Calculated properties

According to r2SCAN meta-GGA, monoclinic Ga(OH)2Cl (C2/c) has a bulk elastic modulus of 15 GPa.
At the r2SCAN meta-GGA level, Mn2AlTe4 (Fd-3m) shows an E_f of -0.50 eV/atom.
According to the study of a defect (r2SCAN, against HSE06's band edges), a vacancy on the O sublattice (V_{O}) in monoclinic barium thorium zirconium oxide (Ba2ThZrO6) (P21/c) has an O vacancy formation energy under O-poor conditions with the Fermi level at mid-gap of -0.96 eV.
At the r2SCAN+rVV10 level, monoclinic Ag2CdSnSe2S2 (Pc) shows a net magnetic moment μ of 0.00 μB per atom.
At the r2SCAN meta-GGA level, the (10-10) surface of Ge4TeSe3 (P3m1) shows a γ_surf of 0.26 J/m2.
According to r2SCAN+U, MnWO4 (Cmcm) has an E_f of -2.18 eV/atom. When MnWO4 (monoclinic, P2/c) is measured, the formation enthalpy is -1305 kJ/mol, or -2.254 eV/atom (298 K).
According to HSE06 hybrid DFT, orthorhombic KTlGaAlSe4 (I222) has an E_f of -0.95 eV/atom.
According to r2SCAN+U, Ti4NbSbO13 (P2/m) has a net magnetic moment μ of 0.00 μB per atom.
At the r2SCAN meta-GGA level, Mn4BBi2 (I4/mcm) shows a maximum local magnetic moment of 3.34 μB, a μ_0M of 1.31 T, an abs(P(E_F)) of 46 % and an energy of the lowest non-ferromagnetic order relative to the ferromagnetic state of 32 meV per magnetic atom.
According to r2SCAN meta-GGA, NaTeOF5 (P1) has a bulk elastic modulus of 11 GPa.
At the r2SCAN+U level, triclinic Ba4Fe3Cr(SO4)8 (P-1) shows a V/N of 13.7 Å^3/atom.
According to HSE06 hybrid DFT, ZnHfO3 (R-3) has a calculated lowest direct bandgap of 5.99 eV.